Crystal & Case & Method & Remark & H passivation (binding) energy vs. interstitial H at 4.1 Å depth in amorphous GeO2, E_C − E_F = 0 in Ge, positive if bound [eV] \\
\hline
an O dangling bond (backed by one Ge) with added H near the interface of GeO2 on Ge(001) (model 2) & 4.3 Å into the amorphous GeO2 from interface 2 & r²SCAN & one site in one model; a lower structure may be missing; its rebonding leaves an atom further out short of a bond; not checked against measurements & 1.37 \\